First-principles data

alpha-quartz SiO2, Nb on the Si site, charge -1, spin 1, about C2 symmetry, nucleus: O with 1 Si at 1.58 Å and 1 Nb at 2.02 Å, 2.02 Å from the atom with the most spin, mean of 2 alike by HSE06 → isotropic ¹⁷O hyperfine coupling a 2.27 MHz, axial ¹⁷O hyperfine coupling b (A∥ = a + 2b) 2.94 MHz, quadrupole coupling eQVzz/h of ¹⁷O -2.83 MHz, field-gradient asymmetry η 0.48, net spin on the atom (in its Voronoi cell) 0.104 electrons, net p spin on the atom (in its PAW sphere) 0.037 electrons
monoclinic HfO2, La on the Hf site, charge +1, spin 1, about C1 symmetry, nucleus: O with 2 Hf at 2.04 to 2.22 Å, 1 O at 2.29 Å and 1 La at 2.34 Å, with the most spin, mean of 2 alike by DD-PBE0 on HSE06 geometries (remark: a lower, rearranged state exists) → isotropic ¹⁷O hyperfine coupling a -28.4 MHz, axial ¹⁷O hyperfine coupling b (A∥ = a + 2b) -40.0 MHz, quadrupole coupling eQVzz/h of ¹⁷O -8.45 MHz, net spin on the atom (in its Voronoi cell) 0.496 electrons